Simulation summary

r2SCAN+rVV10 predicts that (Si, Ce) co-doped monoclinic Hf0.5Zr0.5O2 (P21/c) with 3.12% Si and 3.12% Ce on the cation sites (fully relaxed, single Hf15Zr15SiCeO64 SQS) has an effective coordination number of Si of 4.0, a mean bond distance of Si to its bonded neighbours of 1.673 Å, an effective coordination number of Hf of 6.7, a mean bond distance of Hf to its bonded neighbours of 2.127 Å, an effective coordination number of Zr of 6.6 and a mean bond distance of Zr to its bonded neighbours of 2.134 Å.

r2SCAN+rVV10 predicts that polar Pca2₁ HfO2 with cation-site fractions of 6.25% Si and 6.25% Ti (fully relaxed, single Hf28Si2Ti2O64 SQS) (remark: the polar phase is strongly distorted) has an effective coordination number of Si of 4.9, a mean bond distance of Si to its bonded neighbours of 1.762 Å, an effective coordination number of Hf of 6.3, a mean bond distance of Hf to its bonded neighbours of 2.108 Å, an effective coordination number of Ti of 5.4 and a mean bond distance of Ti to its bonded neighbours of 1.951 Å.